Relaxed structures from a DFT study of the reaction Ru(C2H5)Cp(CO)2* → Ru(CH3CH)Cp(CO)2* + H* on Ru(0001) precovered with 5.0 C2H5 per nm²

They can include metastable forms and reference structures, such as a clean host or a free molecule. Learned potentials proposed many of the starting structures, and made any amorphous part.

A slab (C16H40Ru100), relaxed in rev-vdW-DF2 with the first 50 atoms held:
156
Lattice="13.5531 0 0 -6.7765 11.7373 0 0 0 25" pbc="T T F"
Ru 0 1.565 6
Ru 2.711 1.565 6
Ru 5.421 1.565 6
Ru 8.132 1.565 6
Ru 10.842 1.565 6
Ru -1.355 3.912 6
Ru 1.355 3.912 6
Ru 4.066 3.912 6
Ru 6.777 3.912 6
Ru 9.487 3.912 6
Ru -2.711 6.26 6
Ru 0 6.26 6
Ru 2.711 6.26 6
Ru 5.421 6.26 6
Ru 8.132 6.26 6
Ru -4.066 8.607 6
Ru -1.355 8.607 6
Ru 1.355 8.607 6
Ru 4.066 8.607 6
Ru 6.776 8.607 6
Ru -5.421 10.955 6
Ru -2.711 10.955 6
Ru 0 10.955 6
Ru 2.711 10.955 6
Ru 5.421 10.955 6
Ru 1.355 0.782 8.138
Ru 4.066 0.782 8.138
Ru 6.777 0.782 8.138
Ru 9.487 0.782 8.138
Ru 12.198 0.782 8.138
Ru 0 3.13 8.138
Ru 2.711 3.13 8.138
Ru 5.421 3.13 8.138
Ru 8.132 3.13 8.138
Ru 10.843 3.13 8.138
Ru -1.355 5.477 8.138
Ru 1.355 5.477 8.138
Ru 4.066 5.477 8.138
Ru 6.777 5.477 8.138
Ru 9.487 5.477 8.138
Ru -2.711 7.825 8.138
Ru 0 7.825 8.138
Ru 2.711 7.825 8.138
Ru 5.421 7.825 8.138
Ru 8.132 7.825 8.138
Ru -4.066 10.172 8.138
Ru -1.355 10.172 8.138
Ru 1.355 10.172 8.138
Ru 4.066 10.172 8.138
Ru 6.777 10.172 8.138
Ru -5.424 10.953 10.247
Ru 5.435 1.548 10.254
Ru -0.002 1.576 10.281
Ru 2.715 1.559 10.266
Ru 8.132 1.561 10.262
Ru 10.837 1.567 10.27
Ru -1.337 3.901 10.253
Ru 1.359 3.886 10.272
Ru 4.066 3.896 10.274
Ru 6.783 3.917 10.285
Ru 9.486 3.911 10.273
Ru -2.711 6.26 10.271
Ru 0.002 6.282 10.286
Ru 2.715 6.276 10.253
Ru 5.435 6.259 10.277
Ru 8.136 6.258 10.279
Ru -4.079 8.616 10.278
Ru -1.338 8.597 10.261
Ru 1.352 8.597 10.277
Ru 4.058 8.59 10.26
Ru 6.792 8.604 10.279
Ru -2.725 10.957 10.275
Ru 0.01 10.959 10.273
Ru 2.71 10.976 10.287
Ru 5.417 10.964 10.271
Ru 1.38 0.806 12.327
Ru 5.463 3.121 12.343
Ru 10.851 3.127 12.335
Ru 8.155 3.15 12.327
Ru 4.085 5.444 12.323
Ru -1.354 5.467 12.315
Ru 1.378 5.475 12.312
Ru 6.816 5.473 12.336
Ru 9.439 5.484 12.327
Ru -2.739 7.828 12.332
Ru 5.436 7.808 12.343
Ru 8.128 7.787 12.336
Ru -1.366 10.165 12.322
Ru 1.346 10.185 12.316
Ru 4.04 10.154 12.308
Ru 6.792 10.196 12.336
Ru 12.268 0.721 12.385
Ru 4.083 0.801 12.351
Ru 6.755 0.803 12.398
Ru 9.478 0.774 12.413
Ru -0.054 3.162 12.415
Ru 2.689 3.201 12.374
Ru 0.039 7.834 12.42
Ru 2.784 7.843 12.392
Ru -4.01 10.126 12.371
C 5.529 1.521 14.05
C -1.262 3.959 14.058
C 2.773 4.485 14.098
H -1.546 5.122 14.081
C 4.042 8.343 14.134
C -2.867 9.45 14.07
H 4.417 1.128 14.163
H 5.37 2.68 14.169
H 11.225 3.499 14.173
H 1.881 5.193 14.249
H 3.668 5.219 14.192
H 5.207 8.179 14.161
H -2.704 8.307 14.205
H -1.789 9.853 14.187
C 6.299 11.548 14.218
H 3.992 9.462 14.318
H 6.552 10.414 14.251
H 1.631 0.57 14.366
C 9.415 0.424 14.551
C 0.114 7.749 14.585
H 8.4 0.046 14.752
H 0.806 6.924 14.825
H 3.318 11.325 14.795
H 5.377 11.558 14.826
C 0.661 0.516 14.945
H -0.882 7.403 14.915
H 1.466 9.433 14.985
H 0.396 1.544 15.204
H 9.162 2.505 15.216
H -0.233 9.794 15.293
C 6.104 1.177 15.435
H 10.796 1.855 15.438
C 2.868 3.683 15.409
C 0.522 8.999 15.36
C -3.53 9.853 15.399
H 6.265 0.095 15.536
C 9.728 1.595 15.478
H 2.073 2.931 15.476
H 3.831 3.158 15.466
C -0.748 3.882 15.508
H 4.135 6.687 15.541
C 3.658 7.676 15.471
H -4.555 9.46 15.455
H -3.573 10.947 15.488
H 7.065 1.684 15.583
H 0.244 4.345 15.593
H 2.577 7.542 15.585
H -0.684 2.845 15.859
H -5.815 11.718 15.865
H 5.422 1.496 16.244
H -1.428 4.415 16.195
H 2.795 4.344 16.292
H 4.015 8.276 16.327
H -2.961 9.461 16.262
H 0.669 8.785 16.437
H 9.491 1.341 16.529
